{"compound": "initially clean Ge(100)-p(2×2) (asymmetric dimers) with 7.8 F/nm² added", "system": "recoil ejection of F from the surface, PKA: outermost F with 1 F–Ge bond to the surface, direction: outward normal, cell: 1.28 nm², temperature: 0 K", "method": "DFT (r2SCAN)", "F–Ge bond length to the surface before the recoil [Å]": 1.74, "Bader charge on the kicked F atom before the kick [e]": -0.64}